First-principles data

ordered Mg0.5Zn0.5S0.5Se0.5 in P3m1, no. 156, substitutional chlorine impurity at the sulfur site (ClS) (next to 4 Zn), substitution level 1/12 by GGA-PBE => calculated maximum bandgap in the neighbourhood of the Fermi energy 1.520 eV, calculated energy gap between occupied and unoccupied states 0.000 eV